First-principles data

compound  space group  case  method  remark  ²³Na Fermi contact term [MHz]  b(²³Na) [A∥ = a + 2b] [MHz]
alpha-quartz SiO2  P3221  Al on Si's site next to interstitial Na, charge -1, spin 1/2, about C1 symmetry, nucleus: Na with 6 O at 2.19 to 2.43 Å, part of the defect, 2.7 Å from the atom with the most spin  r2SCAN on HSE06 geometries  this charge is never the stable one; the isotropic part lacks core polarization  9.93  0.44
α-Al2O3  -  Na on the Al site (Na_Al), charge 0, spin 1, about C1 symmetry, nucleus: Na with 6 O at 2.04 to 2.24 Å, part of the defect, 2.1 Å from the atom with the most spin  r2SCAN on HSE06 geometries  the isotropic part lacks core polarization  -1.96  -3.36